| Formula | System | Functional | Remark | ω_harm [cm⁻¹] |
|---|---|---|---|---|
| OH-terminated α-cristobalite SiO₂(101) with 4.9 single Si-OH groups per nm² | band of the Hf-O stretch of OH bonded to Hf (mixed with the bend of OH bonded to Hf; the lower in wavenumber of 2 such; one mode per cell) at the reacting site before the step Hf-O-H* + SiMe3(NMe2) → Hf-O-SiMe3* + HNMe2 (earlier: HfCl4 binds at O-H and loses Cl as HCl, then H2O replaces the grafted group's Cl with OH, releasing HCl (three times)), 1.6 nm² cell | rev-vdW-DF2 | such values missed their lab check in r2SCAN+rVV10; less sure, as it couples to atoms that were held | 610 |